First-principles data

Formula; Space group; System; Theory; Result
V₂HfO₇; Pa3̄, cubic; element: V; harmonic phonons in HSE06 (as a correction to r²SCAN's); "lowest optical phonon at Γ (negative if imaginary) by HSE06 51 cm⁻¹; highest phonon at Γ without the LO shift by HSE06 1078 cm⁻¹; lowest phonon among the waves that double the cell (negative if imaginary) by HSE06 38 cm⁻¹; most imaginary phonon (negative, or 0 if there is none) by HSE06 0 cm⁻¹; top of the phonon spectrum by HSE06 1080 cm⁻¹; mean phonon frequency by HSE06 396 cm⁻¹"
ZnCuSc₂(111) slab; Fm3̄m, cubic; -; r²SCAN+rVV10; surface energy 1.7 J/m²